Na2AgCl3 in #69 / LDA / calculated energy band gap: 1.7 eV
Ti2Sn in #194, (10-10) surface plane, 8.1 Å film / GGA-PBEsol / calculated energy band gap: 0.0 eV
Ta2Nb2CN3 in #164, (11-20) surface plane, 4.6 Å film / HSE12 / calculated energy band gap: 0.0 eV
HfTiN2 in #141, (001) surface plane, 6.5 Å film / r²SCAN / calculated energy band gap: 0.0 eV